Within GGA-PBEsol, Mg₅SrN₂Sb₂ [I4/mmm, No. 139] (remark: doubtful: the gap is so narrow that the bands may be inverted) is found to have an electron effective mass of 0.06 m₀.
Within r²SCAN+D3(BJ)-ATM, V₂CuLiMg₂O₈ [Amm2, No. 38] is found to have an electron effective mass of 3.77 m₀.
Within r²SCAN, Ag₂CuC₃N₃Se₃ [Cm, No. 8] is found to have an electron effective mass of 0.47 m₀.
RuZrI₆ [P31m, No. 157] was studied in LDA, where its electron effective mass equals 1.05 m₀.
Within GGA-PBEsol, MgSbS₂I [C2/m, No. 12] is found to have an electron effective mass of 0.34 m₀.
InRbAsH [P3m1, No. 156] was studied in GGA-PBEsol, where its electron effective mass equals 0.08 m₀.
Within vdW-DF3-opt2, Zn₂Cd₂MgSe₅ [I4̄m2, No. 119] is found to have an electron effective mass of 0.09 m₀.
Within GGA-PBEsol, Ag₂Na₃F₄Br [Cm, No. 8] is found to have an electron effective mass of 0.46 m₀.
ReSrF₆ [R3̄, No. 148] was studied in GGA-PBEsol (remark: doubtful), where its electron effective mass equals 3.59 m₀.
Within r²SCAN, CdZn4Te5 [Imm2] is found to have an electron effective mass of 0.11 m₀.
Within mTASK, HgLi₂SiS₂Se₂ [Fmm2, No. 42] is found to have an electron effective mass of 0.27 m₀.
Within r²SCAN, ordered AlAs₀.₆₂₅Sb₀.₃₇₅ [R3m, No. 160] is found to have an electron effective mass of 0.35 m₀.